Computed values

- cubic sodium lithium manganese hydride Na2LiMnH6 (space group No. 225): r2SCAN meta-GGA magnetic moment 0.00 μB per atom
- orthorhombic gallium oxide Ga4O5 (space group No. 62): r2SCAN meta-GGA magnetic moment 0.00 μB per atom